compound & space group & case & functional & remark & result & experiment \\
\hline
Mo₃SSe₃Te₂ & - & neutral molybdenum vacancy (V_Mo) (next to 2 S, 2 Se and 2 Te) in a sheet, supercell of 27 atoms & DFT-PBEsol & - & vertical height h between the lowest and highest atoms 3.772 Å; average nearest-neighbor outward relaxation at the defect site -0.136 Å; maximum host-atom displacement Δr_max 0.519 Å & - \\
rutile O₂Sn & P4₂/mnm, no. 136 & oxygen-site nitrogen (N_O), doped at 1 in 16, biaxially strained by -0.8% in the (001) plane & DFT-PBEsol & - & total magnetization of the cell 1 μ_B & - \\
Pt₂YZr & Amm2, no. 38 & (010) surface plane, 5.3 Å slab & DFT-PBEsol & - & surface energy σ 1.7 J/m^2 & - \\
BiCo₂CuO₄ & P1̄, no. 2 & copper-site manganese (Mn_Cu), 1/4 substitution & DFT-PBEsol & - & substitution energy -0.4 eV & - \\
Ni₂PtRuSi₄Zr₂ & C222, no. 21 & - & MACE-MPA-0 (machine-learned potential) & - & volume 15 Å³ per atom & - \\
Mo₂Si₆W & C222, no. 21 & (001) surface plane, 19.7 Å slab & DFT-PBEsol & - & surface energy σ 2.2 J/m^2 & - \\
GeSi9 & I-4 & Sb substituting for Si (site 1 of 3), 1 in 27 & SCAN & doubtful: it includes the strain energy of another functional's geometry & substitution energy 1.2 eV & - \\
body-centered tetragonal OZn & - & (100) surface plane, 5.5 Å slab & r2SCAN+D3(BJ) & - & E_vac − E_CBM 3.6 eV & OZn (P63mc): electron affinity 4.3 eV \\
S₂Sn & - & nanosheet & DFT-PBE & - & cell length a 3.694 Å; vertical height h between the lowest and highest atoms 2.956 Å & - \\
MoNTi & Imma, no. 74 & (110) surface plane, 7.4 Å slab & SevenNet-l3i5 (machine-learned potential) & - & surface energy σ 2.2 J/m^2 & - \\
AlGa₅P₆ & P3m1, no. 156 & gallium-site tin (Sn_Ga) (site 1 of 5), doped with 20% tin & B3LYP & - & computed HOMO-LUMO gap 0.000 eV & - \\
As₄Ga₅P & R3m, no. 160 & (112̄0) surface plane, 6.0 Å slab & HSE06+D3(BJ) & - & ionization energy 5.5 eV & - \\